Computed values

| Crystal | Case | Method | Remark | ⁶⁹Ga A-tensor eigenvalue of least magnitude [MHz] | ⁶⁹Ga A-tensor eigenvalue of intermediate magnitude [MHz] | ⁶⁹Ga principal hyperfine coupling constant (largest in magnitude) [MHz] |
|---|---|---|---|---|---|---|
| α-GaN | complex of As on the N site and a missing Ga atom, charge -2, spin 1/2, about Cs symmetry, nucleus: Ga with 4 N at 1.87 to 1.98 Å, 3.09 Å from the atom with the most spin, mean of 3 alike | HSE06 | the isotropic part lacks core polarization | -17.8 | -18.8 | -19.2 |
| monoclinic Ga2O3 | complex of F on the O site and a missing Ga atom, charge +1, spin 3/2, on the Ga site with 4 O at a mean 1.84 Å and the O site with 3 Ga at a mean 1.91 Å, about Cs symmetry, nucleus: Ga with 6 O at 1.93 to 2.07 Å, 1.99 Å from the atom with the most spin, mean of 2 alike | HSE06 | the ground state is unsure; the isotropic part lacks core polarization | -23.1 | -23.3 | -23.9 |